- Hf-N bond-breaking reaction in wet etching of an oxidized hafnium nitride surface (modeled as the cluster Hf(OH)₃-NH₂) by aqueous HF, 3 further explicit waters, etchant at 1 mol/L, a path on which the metal first binds the new group: r²SCAN-D4/SMD//B3LYP-D4 (remark: this method missed its lab check; the metal has fewer neighbors than in many solids, so may react far more easily than its film; the metal may hold too few waters; ωB97M-V's barriers on metals are below measured ones) activation free energy at 25 °C (largest rise from the reactants or any earlier minimum) 50.8 kJ mol⁻¹, common logarithm of the transition-state theory (TST) rate per bond per second in 1 molar etchant at 25 °C 3.9